Calculated properties

otherwise H-saturated Si(110) surface, band of the antisymmetric deformation of CH3 bonded to Ge (2 modes per cell) at the reacting site before the step CH3* + H* → CH4(g) (at two bonded surface atoms (Ge-CH3 and Ge-H)), 1.3 nm² per periodic cell by rev-vdW-DF2 (remark: not checked against measurements) -> infrared intensity (per cell, field normal to the surface) 3.1 km/mol
α-cristobalite SiO2(101) with a single-silanol density of 4.9 nm⁻², band of the rock of CH3 bonded to C (mixed with the C-C stretch of CH3 bonded to C; the 2nd highest in wavenumber of 3 such; one mode per cell) at the reacting site after the step O-H* + SiMe3(OEt) → O-SiMe2(OEt)* + CH4, 1.6 nm² per periodic cell by rev-vdW-DF2 (remark: not checked against measurements; the product may have lower forms) -> infrared intensity (per cell, field normal to the surface) 2.8 km/mol